## Na2S (space group Pnma), (001) surface, 4.2 Å film
DFT (PBEsol) results
IP: 3.1 eV

## ScPd5I2 (space group I4/mmm), sheet, 1L
PBE+D3(BJ) results
cleaving energy: 0.6 J/m^2

## TiNiGe2 (space group Pmn21)
PET-OMat-S (machine-learned potential) results
mean atomic volume: 15 Å³ per atom

## NaSmS2(11-20) (space group R-3m), 4.0 Å thick film
DFT (LDA) results
specific surface energy: 0.8 J/m^2

## In3PAs2(010) (space group Imm2), 19.0 Å thick film
DFT (r2SCAN) results
remark: doubtful: it includes the strain energy of another functional's geometry
specific surface energy: 0.6 J/m^2

## Bi3Se4 (space group R-3m), As substitutional on Bi (site 1 of 2), substituted fraction x = 1/12
PBE+D3 results
remark: doubtful: it includes the strain energy of another functional's geometry
energy of substitution: 0.8 eV

## Mn2VSbTe5 (space group P3m1)
DFT (LDA) results
remark: doubtful: it includes the strain energy of another functional's geometry
ΔEf: 0.0 eV atom⁻¹

## GaAlNAs(11-20) (space group P3m1), 3.6 Å thick film
DFT (r2SCAN) results
IP: 5.7 eV

## ordered Hf0.5Zr0.25Ti0.25S2 (space group C2/m), sheet, 1L
PBE+D3(BJ) results
effective mass of electrons: 0.52 m_0

## 3C-carborundum(110), 7.7 Å slab, dangling bonds saturated with H
PBE+D3(BJ) results
IP: 5.1 eV

## α-trigermanium tetranitride
DFT (r2SCAN) results
lattice constant a: 8.223 Å
unit-cell parameter c: 5.946 Å
observed: a = 8.196, c = 5.93 Å (α)

## ordered Ge0.25Si0.75 (space group P-4m2)
DFT (PBEsol) results
lattice constant a: 3.887 Å
unit-cell parameter c: 5.496 Å